Simulation summary

amorphous gallium zinc oxide with an atomic Ga:Zn ratio of 1:1, O atom (bonded to 2 Ga and 1 Zn; 2.20 Å from the defect) at an O vacancy holding one H (charge -1; as H on metal; the missing O was bonded to 2 Ga and 2 Zn; nearest metals Ga at 1.1 Å, Ga at 1.7 Å, Zn at 2.3 Å, Zn at 2.4 Å and Zn at 3.5 Å) by LAK on r²SCAN geometries (remark: such values missed their lab check; a learned potential made the glass; metals trap two of the electrons) → ¹⁷O quadrupole coupling constant (C_Q) 5.32 MHz
cubic gallium phosphide (GaP) (space group F-43m, No. 216), interstitial Ni at the P core of the 60° perfect dislocation, Burgers vector 1/2⟨110⟩, line along ⟨110⟩, glide plane (111), core structure: glide set, with a 5/7 ring and a single period, one defect per 15.4 Å of line by HSE06 on r²SCAN geometries (remark: the same calculation in r2SCAN missed its lab check in Si) → binding energy to the dislocation (positive = attractive) at a Fermi level 0.68 eV above the VBM 1.63 eV, binding energy to the dislocation (positive = attractive) at a Fermi level 1.51 eV above the VBM 1.34 eV
gaseous Te(CF3)2, name: bis(trifluoromethyl)tellurium by binary-encounter-Bethe (BEB) theory on G0W0 levels//ωB97X-D3(BJ) (remark: not checked against measurements) → total electron-impact ionization cross section at 70 eV 13.6 Å², total electron-impact ionization cross section at 100 eV 14.1 Å², total electron-impact ionization cross section at 200 eV 12.5 Å², total electron-impact ionization cross section at 500 eV 8.04 Å², total electron-impact ionization cross section at 1000 eV 5.07 Å²
amorphous InGaZnO4 (cooled at 3 K/ps), hydroxyl's O at interstitial H (charge -1; with two electrons trapped on metals) by HSE06 ΔSCF on r²SCAN geometries (remark: a learned potential made the glass; without the cell's charged background, about 0.2 eV higher per unit of positive charge; some sites may ionize in a larger cell; some sites aren't minima in HSE06; most sites include a lasting rearrangement of the glass; most sites are probably less stable than at charge +1) → avg. ΔBE(O 1s) (33 sites, vs. mean O BE of the defect-free film) 1.05 eV, O 1s chemical shift with respect to the average O 1s binding energy in the defect-free film, lowest of 33 sites -0.07 eV, O 1s BE shift vs. the defect-free film's O mean (highest of 33 sites) 2.19 eV, mean O 1s binding-energy shift of the 4 sites coordinated by 1 Ga and 1 Zn, referenced to the mean for O in the defect-free film 1.23 eV, mean O 1s binding-energy shift of the 4 sites coordinated by 2 In and 1 Zn, referenced to the mean for O in the defect-free film 1.39 eV
cubic ordered In0.25Al0.75P (space group P-43m, No. 215), Ba_{In}, alloy with ordered site occupancies by r2SCAN → Bader charge of the Ba atom in charge state +1 1.34 e, Bader charge of the Ba atom in charge state 0 1.30 e, Bader charge of the Ba atom in charge state -1 1.29 e
B1 CaO with 8 substitutional Ba on the Ca sublattice per 16-formula-unit supercell, single stress-free SQS, space group P1, pseudocubic axes a ≤ b ≤ c, single-domain response at 0 K and constant strain by PBEsol (remark: the same calculation in r2SCAN+rVV10 missed its lab check) → mean zero-frequency dielectric permittivity ε(0) 27.0, a-axis static dielectric constant 27.1, static dielectric constant along b 32.9, static permittivity εc 21.0
step SiH4* + I* → SiH3* + HI* on Mo(321) with a preadsorbed I coverage of 6.3 nm⁻², slab cell with a surface area of 1.11 nm² by r²SCAN+rVV10//rev-vdW-DF2 (remark: not checked against measurements; an adsorbed state may be short-lived; it may split as it lands) → ΔE of reaction with adsorbates at infinite separation 0.73 eV
OsAl (space group Pm-3m), W on Os's site, rich limits set by the pure elements or spontaneous vacancies, ignoring other compounds by r2SCAN (remark: not checked against measurements; may not be converged with the cell's size) → solution energy of W under Os-rich conditions, relative to bulk W 1.18 eV, solution energy of W under Al-rich conditions, relative to bulk W 0.29 eV
reaction Ru(Me-amd)2(CO)2* → Ru(Me-amd)(CO)2* + Me-amd* on Ru(0001) precovered with 7.5 O per nm², 1.59 nm² cell, Me-amd: N,N'-dimethylacetamidinate by r²SCAN+rVV10//rev-vdW-DF2 (remark: the same calculation in rev-vdW-DF2 missed its lab check on clean surfaces' barriers; the barrier may be far too high, as the path may not begin at the reactant's lowest pose; the clean surface was searched harder than the layer; it binds differently on the clean surface) → TS energy shift, covered minus clean surface, gas-referenced 2.69 eV
rutile tin dioxide, Hf_{Sn}-V_{Sn}, in the lowest-energy configuration along its migration path by r2SCAN (remark: depends on the cell's size; not checked against measurements) → P_min (q = -4, EF at VBM), lowest principal value of the elastic dipole tensor Pij (P > 0 for expansion) 13.6 eV, intermediate principal value of the elastic dipole tensor (positive = expansive) for charge state -4, Fermi level at the VBM 18.0 eV, highest principal component of the elastic dipole tensor, P_max (charge state -4, Fermi level at the valence band maximum, positive for expansion of the host) 18.4 eV
Ga7AlAs8 (space group F-43m), P on Al's site, an ordered alloy by r2SCAN → d_min(P–As), q = 0 2.44 Å, magnitude of the P displacement from its lattice site for defect charge 0 0.17 Å
2H-aluminum nitride, Zn_{Al}-V_{N}, total spin moment of 0 μB in the +2 charge state and 1 μB in the +1 charge state by r2SCAN (remark: such values missed their lab check) → lattice relaxation energy in charge state +2, starting from the relaxed structure of charge state +1 1.06 eV, S (q = +2, from the q = +1 geometry) 30, effective phonon frequency ħΩ for charge state +2 in the +2/+1 configuration coordinate diagram 30 meV, lattice relaxation energy in charge state +1, starting from the relaxed structure of charge state +2 1.18 eV, S (q = +1, from the q = +2 geometry) 32, effective phonon frequency ħΩ for charge state +1 in the +2/+1 configuration coordinate diagram 32 meV
(2×1) Si(100) with Br on every dimer atom, one each, etch step (*Si)2SiBr2 + Br2(g) → (*Si)SiBr3 + *SiBr (Br2 breaking the Si-Si back bond; once the site has reacted with 1 Br2), 1.18 nm² slab cell by HSE06-D3(BJ)//r²SCAN+rVV10 (remark: not checked against measurements; a ligand bridges two atoms, which the equation doesn't show; includes the strain of a crowded layer; one ligand starts as a bridge to another atom; other bonds change too) → reaction energy from the separated reactants to the product -1.37 eV
zircon (ZrSiO4), V_{Si}, total magnetization (μB): 0 for q = -2, 1 for q = -3, metastable minimum for q = -3 by r2SCAN (remark: one charge is never the lowest (negative U); such energies were too low in their lab check) → vertical absorption energy for exciting an electron from the defect at charge -3 to the conduction band 1.32 eV, photon energy of vertical emission on hole capture at charge -3, if radiative 3.91 eV
1T-hafnium disulfide (space group P-3m1, No. 164), Na_{Hf} by DD-RSH-CAM (remark: a further charge may be stable) → highest stable charge state 1 e, lowest stable defect charge state -3 e
InP(110) (clean surface), Cl atom (bonded to In of the surface) of reacted Si2Cl6 (split into Cl5Si2 (on P) and Cl (on In)), adsorption density 0.68 nm⁻² by HSE06 ΔSCF on r²SCAN+rVV10 geometries (remark: not checked against measurements; other products may be lower) → ΔBE(Cl 2p3/2) vs. Cl bonded to Si in Si2Cl6(g) -3.91 eV
the gas-phase silylation MoI4 + SiHCl3 → Mo(SiCl3)I3 + HI by transition-state theory with Eckart tunneling on PW6B95-D3(BJ)//ωB97X-D3(BJ) (ωB97X-V for some structures) (remark: not checked against measurements) → log10 k at 100 °C (high-pressure limit, k in cm³ molecule⁻¹ s⁻¹) -30.5, log10 k at 200 °C (high-pressure limit, k in cm³ molecule⁻¹ s⁻¹) -27.1, log10 k at 300 °C (high-pressure limit, k in cm³ molecule⁻¹ s⁻¹) -24.9, log10 k at 400 °C (high-pressure limit, k in cm³ molecule⁻¹ s⁻¹) -23.3
diamond-cubic Ge (space group Fd-3m), As on Ge's site next to As on Ge's site, in its lowest form at each charge by HSE06 (remark: the pair may not be bound) → (+2/+1) charge transition level above the VBM at -1.5% hydrostatic volume change 0.257 eV, (+2/+1) charge transition level above the VBM at +1.5% hydrostatic volume change 0.237 eV, charge transition level ε(+2/+1) relative to the VBM at -2% biaxial strain in the (001) plane, most favorable defect orientation 0.146 eV, charge transition level ε(+2/+1) relative to the VBM at +2% biaxial strain in the (001) plane, most favorable defect orientation 0.039 eV, Fermi level above EV at which the stable charge state changes between +2 and +1, for the lowest-energy defect orientation at -1% strain under uniaxial stress along [110] 0.153 eV, Fermi level above EV at which the stable charge state changes between +2 and +1, for the lowest-energy defect orientation at +1% strain under uniaxial stress along [110] 0.165 eV
aqueous-phase hydrolytic cleavage of the Si–F bond of Si(OH)3-F with H3O⁺ as the acid, extra explicit waters: 6, etchant: 1 M, mechanism: associative, path: alternative to the lowest found by r²SCAN-D4/SMD//B3LYP-D4 (remark: this method missed its lab check; probably too high, as the hydronium must stay beside the bond) → effective activation Gibbs energy at 25 °C (maximum rise above the lowest preceding minimum, reactants included) 71.5 kJ/mol
cubic cobalt aluminide (CoAl) (space group Pm-3m, No. 221), constant hydrostatic P = 4 GPa, tension ∥ [111], other σij relaxed, σ and ε referenced to the state under P alone by r2SCAN (remark: run without spin, though a magnetic state lies lower at the highest stress) → true stress at 15% tensile strain 32.6 GPa, true stress at 17.5% tensile strain 34.3 GPa, true stress at 20% tensile strain 35.4 GPa, true stress at 22.5% tensile strain 36.0 GPa, true stress at 25% tensile strain 36.3 GPa, true stress at 27.5% tensile strain 36.3 GPa
reaction Ni(tmeda)Cl2* + SiI3* → Ni(tmeda)Cl* + SiClI3* on Ni/Si-terminated NiSi(010) (axes b < a < c), tmeda: tetramethylethylenediamine by rev-vdW-DF2 (remark: the surface itself rearranges; a reactant or product has no intact minimum; further bonds break past the saddle) → breaking Ni-Cl bond distance at the TS 2.58 Å, length of the forming Cl-Si bond in the transition state 3.20 Å, magnitude of the imaginary frequency at the transition state in the rigid-slab approximation 36 cm-1, transition-state net Bader charge of the adsorbate -0.76 e, ΔZPE‡ (forward) 0.01 eV
the product complex of the gas-phase ligand exchange PtH(CH3)(cod) + AlH3 → PtH2(cod) + AlH2(CH3), singlet; cod: 1,5-cyclooctadiene by PW6B95-D3(BJ)//ωB97X-D3(BJ) (remark: not checked against measurements) → enthalpy minus the summed enthalpies of the isolated reactants, all at 298 K -160.7 kJ/mol
Ga-site Al near the a-Al2O3/a-InGaZnO4 interface, d = 0.3 Å from interface 2 into a-InGaZnO4, local coordination 5 × O by HSE06 (remark: one site in one model) → M_tot (spin) for charge state 0 0.00 Bohr magnetons, nearest-neighbour distance of the Al atom (Al–O), q = 0 1.798 Å, partial charge of the aluminum atom from intrinsic atomic orbitals, charge state 0 1.23 e
an O vacancy with added F near the interface of SiO2 on the polar faces of Al0.25Ga0.75N, 1.0 Å into the amorphous SiO2 from interface 1, the metal face, (0001), of Al0.25Ga0.75N against SiO2 by r2SCAN (remark: one site in one model; the same calculation in HSE06 missed its lab check) → ε(+1/-1) − E_VBM, Al0.25Ga0.75N 2.90 eV
vapor-phase protonolysis of V(N(CH3)2)4 with N2H4, yielding V(N(CH3)2)3(NH2NH) + HN(CH3)2 by PBE0-D3(BJ)//ωB97X-D3(BJ) (remark: the same calculation in ωB97M-V missed its lab check on activation energies; part of the path wasn't followed, so the barrier may be higher) → doublet TS enthalpy relative to isolated reactants (T = 298 K) 55.1 kJ/mol
hexagonal La2O3(0001) hydroxylated to 10.0 OH groups per nm², band of the O-H stretch of OH bonded to two La (one mode per cell) at the reacting site after the step O-H* + HfCl4 → O-HfCl3* + HCl, 1.2 nm² per periodic cell by rev-vdW-DF2 (remark: such values missed their lab check in r2SCAN+rVV10; one of several forms of this termination; the product may have lower forms) → harmonic frequency ω 3690 cm-1
hexagonal germania, Y_{Ge}-H_{i}, charge 0, C1 symmetry, local vibrational mode: the 3rd highest of 4, mostly of atoms other than the defect's H, in a phonon gap by r2SCAN → squared amplitude of the normalised mass-weighted eigenvector on one O atom at a distance of 0.98 Å from the defect H 0.72, kinetic energy distribution (KED) fraction for one germanium atom in the vicinity of the defect 0.15, mode kinetic energy fraction on the defect H 0.08
zinc-blende ZnTe, H_{i}, charge -1, C2v symmetry, local vibrational mode: the 2nd highest of 4 by r2SCAN → Δω_harm (H→D at the defect) -324.2 cm-1, harmonic H/D frequency ratio with the defect's H replaced by D 1.406
addition WOF4(g) + H2S(g) → W(OH)(SH)F4(g) by transition-state theory with Eckart tunneling on PBE0-D3(BJ)//ωB97X-D3(BJ) (remark: not checked against measurements; may be far slower at low pressure) → log10 k at 100 °C (high-pressure limit, k in cm³ molecule⁻¹ s⁻¹) -26.1, log10 k at 200 °C (high-pressure limit, k in cm³ molecule⁻¹ s⁻¹) -23.5, log10 k at 300 °C (high-pressure limit, k in cm³ molecule⁻¹ s⁻¹) -21.7, log10 k at 400 °C (high-pressure limit, k in cm³ molecule⁻¹ s⁻¹) -20.4
Nb2N (space group P-31m), added Sn atom, having taken the site of one N, which it pushed off by r2SCAN → Bader charge on Sn -0.91 e, local magnetic moment on Sn 0 Bohr magnetons, trace of the relaxation volume tensor 28.7 Å³, nearest Sn–Nb separation 2.52 Å, nearest Sn–N separation 3.04 Å
SiO2 (amorphous, surface OH: 4.1 nm⁻²), band of the N-C stretch of CH2 bonded to C and N (mixed with the N-C stretch of CH3 bonded to N; one mode per cell) at the reacting site before the step O-H* + (O)2Hf(NEtMe)2* → (O)3Hf(NEtMe)* + HNEtMe (earlier: Hf(NEtMe)4 binds at O-H and loses NEtMe as HNEtMe, then the grafted group loses NEtMe as HNEtMe to another O-H), 1.5 nm² per periodic cell by r²SCAN+rVV10 (remark: one small patch, and a learned potential made the glass) → average length of the stretching bonds 1.463 Å, Cartesian force constant of the bonded pair projected onto the bond axis 17.7 eV/Å², share of the assigned vibration in the band 36 %
amorphous gallium zinc oxide with an atomic Ga:Zn ratio of 1:2, O atom (bonded to 1 Ga and 3 Zn; 3.12 Å from the defect) at an O vacancy (charge 0; the missing O was bonded to 3 Ga; nearest metals Ga at 1.4 Å, Ga at 1.7 Å, Ga at 2.4 Å, Zn at 3.4 Å and Zn at 3.7 Å) by r2SCAN (remark: not checked against measurements; a learned potential made the glass; includes a lasting rearrangement of the glass; with the core hole its sign may differ) → initial-state O 1s core-level binding energy shift relative to the O average in the defect-free film 0.13 eV, change in the atom's initial-state O 1s binding energy on introducing the defect 0.12 eV